Simulation summary

The (11-20) surface of ordered In0.2Ga0.8As in R3m, #160 (6.1 Å thick film) was studied in DFT (LDA), where its ionization potential (IP) equals 5.06 eV.